Calculated properties

Q: What does DFT (PBEsol) give for rhombohedral GaNb2C (11-20) (space group R-3m, #166) (9.4 Å film)?
A: The surface energy γ is 2.64 J/m2.

Task: estimate the hybrid DFT (HSE06) result for rhombohedral CsBr3 (11-20) (space group R-3m, #166) (12.8 Å film).
Answer: surface energy γ 0.05 J/m2

Q: What does r2SCAN+SOC give for the (11-20) surface of TaTi2C3 (space group P-3m1) (9.2 Å film) (remark: doubtful: it includes the strain energy of another functional's geometry)?
A: The surface energy γ is 3.85 J/m2.

Q: What does DFT (r2SCAN) give for monoclinic BiCd2Ag3O6 (010) (space group C2/m, #12) (5.1 Å film)?
A: The surface energy γ is 0.66 J/m2.